Simulation summary

crystal, symmetry, functional, shear modulus [GPa], Young's modulus [GPa]
TaAlCd₂O₆, R3, r²SCAN, 57, 153